Simulation summary

Crystal	Space group	System	Theory	Energy relative to the P3m1 structure [meV/atom]
6H-silicon carbide	P6_3mc	initial structure: P63mc, variant 2	PET-OMat-S (machine-learned potential)	-539.5